Computed values

Within r2SCAN+D4, a neutral As vacancy defect in orthorhombic GaInAsSb in P222$_1$ (32-atom host supercell, chemical potentials taken from the elemental phases) is found to have an E$_{form}$ of 2.78 eV. Within r2SCAN+D3(BJ), a neutral Se vacancy defect in trigonal ZrHf$_2$S$_4$Se$_2$ in P$\bar{3}$m1 (36-atom host supercell, chemical potentials taken from the elemental phases) (remark: doubtful) is found to have an E$_{form}$ of 3.54 eV. A neutral S vacancy (site 2 of 2) in Pb7S3Se4 in C2/m (42-atom cell, from the pure elements) was studied in PBEsol, where its E$_{form}$ equals 2.16 eV. Within HSE06, a neutral Na vacancy defect in monoclinic MnNaSi$_2$O$_6$ in C2/c (40-atom host supercell, chemical potentials taken from the elemental phases) is found to have an E$_{form}$ of 4.18 eV. A neutral native Pb interstitial in monoclinic Sn$_2$PbCs$_2$Te$_4$ in C2/m (27-atom host supercell, chemical potentials taken from the elemental phases) was studied in LAK (remark: doubtful: it includes the strain energy of another functional's geometry), where its E$_{form}$ equals 1.57 eV. A neutral Ti vacancy defect (12-fold site) in tetragonal Cu$_2$Ti$_3$Hf in P4mm (24-atom host supercell, chemical potentials taken from the elemental phases) was studied in r2SCAN, where its E$_{form}$ equals 3.02 eV. Within PBEsol, a neutral S vacancy defect (site 3 of 6) in a sheet of Sn$_3$TaS$_6$Se$_2$ (36-atom host supercell, chemical potentials taken from the elemental phases) is found to have an E$_{form}$ of 1.71 eV. A neutral Ti vacancy (site 1 of 3) in Hf2Ti3Al2C3 in R3m (40-atom cell, from the pure elements) was studied in r2SCAN, where its E$_{form}$ equals 6.14 eV.